According to r²SCAN, the V_{Pt}^0 defect (4-fold site) in PdPtSi (Cm) (27-atom supercell) has an electronic DOS in a window of about ±0.4 eV centered on the Fermi energy of 0.201 states/eV per atom.
According to MACE-MPA-0 (machine-learned potential), PtNi5CoFe (Immm) has a bulk modulus K of 219 GPa.
According to r²SCAN, the (110) surface of Nb3SiN (Cmcm) (6.3 Å film) has an electronic DOS in a window of about ±0.2 eV centered on the Fermi energy of 0.588 states/eV per atom.
At the r²SCAN+SOC level, the Ag_{Cu} defect (site 1 of 4) in Sn2Cu9Sb (C2/m) (sublattice concentration 1/36) (remark: doubtful: it includes the strain energy of another functional's geometry) shows a ΔE_sub of 0.30 eV.
According to GGA-PBEsol, the Al_{Pt} defect in CuPdPtFe (I-4m2) (sublattice concentration 1/8) has an electronic DOS in a window of about ±0.4 eV centered on the Fermi energy of 0.604 states/eV per atom, a spin polarisation near the Fermi level of -47.57 %, a net spin magnetisation per cell of 29.14 μ_B and a largest single-site spin moment (m_max) of 3.148 μ_B.
According to DFT-LDA, Sn substituting for P in CsNaCuP (P21/m) (1 in 8) (remark: doubtful: the moment doesn't fit the electron count, so bands are partly filled on this k-mesh) has a net spin magnetisation per cell of 0.747 μ_B and a largest single-site spin moment (m_max) of 0.341 μ_B.
According to HSE, the Zn_{Si} defect in GaRh2CaSi (I4mm) (sublattice concentration 1/5) has a ΔE_sub of 1.71 eV.
According to MS-B86bl, the (100) surface of TiIrAl2 (I-4m2) (5.8 Å film) has a computed bandgap energy of 0.00 eV.